W2TiMoTe8 in P-6m2
functional: r2SCAN+rVV10
lowest zone-center optical phonon frequency (negative if imaginary): 14.06 cm-1

BaMgPH in P63mc, -3% biaxial strain in the (0001) plane
functional: DFT-PBEsol
volume per atom: 21.5 Å3/atom

delafossite CuAlO2 in R-3m
functional: PBEsol+DMFT
maximum long-time d-shell magnetic moment in the paramagnetic phase: 0.008 μ_B
max. instantaneous d moment: 0.365 μ_B

WTa2Mo3 in Cmm2
functional: DFT-PBEsol
B_0: 261 GPa